Computed values

formula; space group; case; method; remark; result
F on O's site in amorphous In2O3; -; at an O site originally bonded to In at 2.05 Å, In at 2.11 Å, In at 2.20 Å, In at 2.23 Å; HSE06 (relaxed in HSE06); "a learned potential made the glass; not checked against measurements; one site in one model; the ion has left its site, so it's more like an interstitial near a neutral vacancy"; (−/+) defect level below the bottom of the conduction band -1.11 eV
non-crystalline InGaZnO4; -; "Ga atom (neighbours O at 1.84, 1.84 and 1.88 Å; nearest metal Zn at 2.93 Å; 1.91 Å from the defect) with the most spin in its sphere at an O vacancy (charge +1; the missing O was bonded to 1 In, 1 Ga and 2 Zn; nearest metals Ga at 1.9 Å, Zn at 2.3 Å, In at 2.4 Å, Zn at 2.4 Å and In at 3.6 Å)"; HSE06 on r2SCAN geometries; "a learned potential made the glass; it may ionize in a larger cell; this form is never the stable one in HSE06"; "s-projected atomic spin population (PAW sphere) 0.127 electrons; on-site p spin magnetisation within the PAW radius 0.113 electrons; atomic d spin population ρd within the PAW radius 0.006 electrons"
gas-phase reaction WCl5 + HCOOH → W(HCOO)Cl4 + HCl; -; -; ωB97X-D3(BJ); -; "entropy change from separated reactants to the transition state on the doublet potential energy surface at 298 K and 1 bar -148.7 J/(mol K); ZPVE term in the enthalpy barrier for the doublet channel with respect to infinitely separated reactants -7.5 kJ mol⁻¹"
gaseous AlBr3; -; name: aluminium tribromide; B2GP-PLYP-D3(BJ)//ωB97X-D3(BJ); -; "ionization energy without geometry relaxation 10.74 eV; AIE 10.41 eV"
clean W(110); -; "reaction [C4H10N]* + MoCl5 → Cl* + [C4H10N]MoCl4 at a full inhibitor layer of butylamine (bound by BuNH2 → C4H10N* + ½ H2; 6.1 per nm²), 1.48 nm² surface unit cell"; r2SCAN+rVV10; "not checked against measurements; the top may be a constrained point on the way into the layer"; transition-state energy referenced to the reactants at infinite separation -0.03 eV
wurtzite GaN with Zn on 16.7% of the cation sites and Si on 16.7% of the cation sites; -; (0001) film at 0% biaxial strain, one quasi-random Ga32Zn8Si8N48 cell, single domain; r2SCAN+rVV10; not checked against measurements; "piezoelectric stress coefficient e33 0.74 C/m²; piezoelectric stress coefficient e31 -0.42 C/m²; piezoelectric stress coefficient e15 -0.30 C/m²; e31,f -0.61 C/m²"
a-InGaZnO (In:Ga:Zn = 1:2:1); -; "H atom (neighbours Ga at 1.55 Å (which has 3 O); nearest O at 2.57 and 2.66 Å) at an O vacancy holding two H (charge 0; as two H on metals; the missing O was bonded to 1 In, 2 Ga and 1 Zn; nearest metals Ga at 1.8 Å, Ga at 2.1 Å, In at 2.1 Å, Zn at 2.6 Å and Zn at 3.6 Å)"; DFT-r2SCAN; "such values missed their lab check, which had only other elements; a learned potential made the glass"; "electric quadrupole coupling constant C_Q of the ²H nucleus 0.079 MHz; electric field gradient asymmetry parameter 0.02"
Os2Al3; I4/mmm; Os-rich by 0.2 at.%; r2SCAN + dilute-defect thermodynamics; "this method missed its lab check on diffusion in compounds; uses lower magnetic states in which it wasn't relaxed"; Q_eff (Al vacancy, ∥ c, 300 °C), formation plus migration 4.21 eV
an O vacancy with added 2 H near the interface of amorphous Al2O3 on amorphous InGaZnO4; -; 6.4 Å into the amorphous InGaZnO4 from interface 1; DFT-r2SCAN; "one site in one model; one charge is only metastable; the glass itself may hold the carrier; the passivant doesn't stay bonded at the defect; includes a wider rearrangement of the stack; its depth differs with its charge; the same calculation in HSE06 missed its lab check"; (+4/+2) charge transition level above the a-InGaZnO4 VBM 1.65 eV
a-SiCN:H (39 at.% H, Si36N22C28H54); -; one N2 molecule, static structure, most stable location in one simulation box, center-to-nearest-atom distance in undisturbed glass: 2.2 Å, shortest contact: N···H 2.47 Å; r2SCAN+rVV10; the glass is a bond-switching model; "QTAIM charge of the molecule -0.04 e; internuclear distance of the molecule's bond 1.112 Å; maximum host-atom displacement 0.47 Å; glass-network distortion energy ΔE_dist 0.05 eV"
gas-phase dissociation Sn(nBu)Cl3⁻ → Sn(nBu)Cl2⁻ + Cl; -; -; ωB97M-V//ωB97X-D3(BJ); not checked against measurements; dissociation energy at 0 K 2.42 eV
the reaction Rh(CH2CHCH2)3(g) + 3/2 Al(CH3)2Cl(g) → RhAl(s) + 1/2 AlCl3(g) + 3 CH3CHCH2(g) + 3/2 C2H2(g) + 3/2 H2(g); -; -; r2SCAN+rVV10//rev-vdW-DF2; this method missed its lab check, putting depositions too far uphill; "reaction energy (electronic) 1.17 eV; ΔG_rxn (200 °C, each gas at 1 bar) -1.82 eV; ΔG_rxn (300 °C, each gas at 1 bar) -2.37 eV; ΔG_rxn (400 °C, each gas at 1 bar) -2.91 eV"
the gas-phase dissociation IrCl2(NH2) → IrCl(NH2) + Cl; -; -; CCSD(T)//ωB97X-D3(BJ); "not checked against measurements; includes a large, rough spin-orbit shift; a ground state's spin is unsure; spin-contaminated"; BDE at 0 K 3.13 eV
gaseous Zr(OMe)4; -; name: tetramethoxozirconium; binary-encounter-Bethe (BEB) theory on Hartree-Fock orbitals with an ωB97M-V threshold; "not checked against measurements; Hartree-Fock's electronic state may differ from DFT's"; "electron-impact total ionization cross section (TICS) at 10 eV 0.0884 Å²; electron-impact total ionization cross section (TICS) at 12 eV 0.729 Å²; electron-impact total ionization cross section (TICS) at 15 eV 2.54 Å²; electron-impact total ionization cross section (TICS) at 20 eV 6.56 Å²; electron-impact total ionization cross section (TICS) at 30 eV 13.3 Å²; electron-impact total ionization cross section (TICS) at 50 eV 19.5 Å²"
wurtzite Al0.67Sc0.33N(0001) film sandwiched between two Al(111) electrodes under short-circuit boundary conditions; -; 8 cation planes thick, ordered alloy with zigzag chains of the rarer cation, fcc Al strained to fit the film, abrupt single-domain model, with 1/3 N added for each outermost cation at its top interface, polarized away from the top interface; r2SCAN+rVV10; "not checked against measurements; an electrode reconstructed"; out-of-plane electric field in the film (negative when opposite to the polarization) 1.7 MV/cm
V_O–2H complex near the interface of a-Al2O3 on a-InGaZn4O7; -; distance from interface 1 into the amorphous Al2O3: 0.2 Å; TASK; "one site in one model; its depth differs with its charge; the same calculation in HSE06 missed its lab check"; (+2/0) charge transition level above the a-InGaZn4O7 VBM 2.03 eV
clean Al(111); -; "surface Al atom (bonded to 9 Al, and to S of the adsorbate; 0.2 Å above the adsorbate-free surface's top heavy atom) beside intact adsorbed EtSH, areal coverage of 0.91 per square nanometer"; RPBE ΔSCF on r2SCAN+rVV10 geometries; its lab check passed, but had no case like this; "Al 2p3/2 core-level binding energy relative to EF (calibrated against one experimental peak) 72.98 eV; aluminum 2p3/2 core-electron binding energy shift (ΔCEBE) from the same level in the substrate 0.34 eV"
CHC on Al3Sc(111) with mixed Al/Sc termination; -; 1.16 nm² surface supercell; r2SCAN+rVV10//rev-vdW-DF2; "not checked against measurements; lies above a mixture of thinner and denser layers in rev-vdW-DF2"; integral formation energy per adsorbate at 3.4 nm⁻², CH4(g)/H2(g) references 3.38 eV
Mo; Im-3m; solute element Ru at the (110)-oriented free surface, unreconstructed vicinal (5 4 -1) surface, steps along [1-11], terrace width 11.5 Å, one Ru per 8.1 Å of step length, Ru substituting for a step-edge Mo atom; DFT-PBEsol; -; "height relative to the unrelaxed step edge -0.26 Å; lateral offset from the unrelaxed step edge toward the lower terrace -0.14 Å; minimum Ru-Mo distance 2.47 Å"
bond cleavage in Si2H6* to yield SiH3SiH2* and H* on Rh(111) with an acetylacetonate adlayer of 1.9 ligands nm⁻²; -; 1.57 nm² cell, acac: acetylacetonate; harmonic transition-state theory on RPBE//rev-vdW-DF2; "an adsorbed state may be short-lived; only a state on top of the layer, and a chemisorbed one may have been missed; it may split as it lands; the saddle is mainly another motion than the bond's breaking; the reactant is unbound in this method, so this means little"; "log10(k1/s⁻¹), forward step, T = 200 °C 0.7; log10(k1/s⁻¹), forward step, T = 300 °C 2.5; log10(k1/s⁻¹), forward step, T = 400 °C 3.8"
(111) surface of TiN with a full oxygen overlayer where the next nitrogen layer would lie and hydrogen on every third oxygen atom; -; N atom (bonded to 3 Ti of the surface) of adsorbed atomic N, areal coverage of 1.08 per square nanometer; RPBE ΔSCF on r2SCAN+rVV10 geometries; "not checked against measurements; an idealized termination; a bond of the surface opens"; N 1s binding energy shift relative to N bonded to 3 H in gas-phase NH3, with the work function of the adsorbate-free surface added -6.20 eV
Ba-doped SrTiO3 perovskite (1 Ba replacing Sr per 4 f.u.); -; (111) film at 0% biaxial strain, space group Pm, pseudocubic axes a ≤ b ≤ c, single domain at 0 K and fixed strain; r2SCAN+rVV10 with its own Born charges and ε∞; "this method missed its lab check; for one orientation of the dopants; the cell is polar, so this may be a frozen ferroelectric's response; omits the quantum motion that keeps real SrTiO3 non-polar"; "εs along a 254; b-axis static k value 160; static dielectric constant along c 160"
baddeleyite-type HfO2; -; Cu_i, charge 0, spin 1/2, about C1 symmetry, nucleus: Hf with 7 O at 2.08 to 2.30 Å and 1 Cu at 2.57 Å, 2.57 Å from the atom with the most spin; r2SCAN on HSE06 geometries; "hardly checked against measurements for such a metal; this charge is never the stable one; the orbital term is left out, and may be large; the isotropic part lacks core polarization"; "Hf-177 isotropic HFCC 25.0 MHz; b(¹⁷⁷Hf) in A∥ = a + 2b 7.43 MHz"
bare (-111) surface of monoclinic ZrO2; -; "Si atom (in SiH3; bonded to 3 H, and to O of the surface) of reacted Si2H6 (split into SiH3 (on O) and SiH3 (on Zr)), areal coverage of 0.75 per square nanometer"; r2SCAN+rVV10; other products may be lower; "shortest Si–H bond 1.48 Å; length of the longest silicon–hydrogen bond 1.50 Å; Si–O bond length to the surface 1.64 Å; vertical distance above the highest heavy atom of the adsorbate-free surface 1.5 Å"